## AgSn4Sb5 (space group I4/mmm), (001) surface, 15.0 Å film
LDA results
remark: doubtful: it includes the strain energy of another functional's geometry
surface energy γ: 0.4 J/m²

## GeAsF5 (space group P1)
G0W0+BSE results
Eb (lowest direct exciton): 1.058 eV
energy of the lowest optically active exciton: 5.407 eV
589 nm refractive index with excitonic contributions included: 1.769

## monoclinic In6P5As (space group C2, #5)
PBEsol results
K0: 65 GPa

## tetragonal NbRu5Al4 (space group P4/mmm, #123)
MGGAC results
mean density of states in a window of roughly ±0.2 eV centred on EF: 0.567 states/eV per atom